| formula | symmetry | case | observed | functional | result |
|---|---|---|---|---|---|
| 6H-SiC | P63mc | -0.5% biaxial strain in the (10-10) plane | unstrained SiC (6H, P63mc): electronic permittivity 6.7 (300 K), refractive index 2.6 (visible range) | r2SCAN meta-GGA | lowest optical phonon frequency at Γ (imaginary shown as negative) 146.8 1/cm; ⟨ε∞⟩ 6.587; mean long-wavelength refractive index 2.567 |
| BN | F-43m, #216 | +2.25% shear strain between [110] and [001] | - | r2SCAN meta-GGA | E_strained − E_unstrained 4.342 meV per atom; shearing stress (τ) 10.49 GPa |
| TiTa2Mn | P4/mmm, #123 | - | - | MS1 | density of states within about 0.2 eV of the Fermi energy 0.880 states/eV per atom; average band velocity magnitude at EF 4.236 10⁵ m/s |
| Ta8SiC3 | P-3m1, #164 | - | - | r2SCAN meta-GGA | calculated density 14.16 g/cc; average nearest-neighbor distance 2.238 angstrom; lattice parameter a 6.393 angstrom; c 5.010 angstrom; mean bond length at the C site for 6-fold coordination 2.228 angstrom; mean bond length at the Si site for 6-fold coordination 2.367 angstrom |